DFT results

cobalt silicide CoSi (C2/m, #12); r2SCAN meta-GGA; shortest distance from Co to another atom: 2.305 Å